Task: estimate the DFT-HSE06 result for the (100) surface of BaMgGa3 [I-4m2] (11.3 Å film).
Answer: calculated E_g 0.00 eV

Task: estimate the HISS result for CrCoNiPt [Pmmm, orthorhombic].
Answer: calculated E_g 0.00 eV

Q: What does DFT (LDA) give for a (11-20) slab of Ti3VC2Sb2 [P3m1, trigonal] (8.0 Å thick)?
A: The calculated E_g is 0.00 eV.

Q: What does DFT-HSE06 give for a (100) surface slab of KAgF5 (thickness t ≈ 13 Å (ordered-cell indices), Br substitution at the outermost F sites)?
A: The calculated E_g is 0.00 eV.

Task: estimate the DFT-HSE06 result for a (100) surface slab of ZrAgAl (approx. thickness 11 Å, Pd instead of the outermost Ag).
Answer: calculated E_g 0.00 eV

Q: What does DFT-PBEsol give for a (010) slab of Ca2In [Pnma, orthorhombic] (10.6 Å thick)?
A: The calculated E_g is 0.00 eV.

Q: What does HSE06+D3 give for a sheet of ZrS2I2 [P-1] (1 layer)?
A: The calculated E_g is 2.42 eV.

Q: What does DFT-PBEsol give for Pb2CdSnTe4 [R3m, rhombohedral] (remark: doubtful: the gap is so narrow that the bands may be crossed or inverted)?
A: The calculated E_g is 0.10 eV.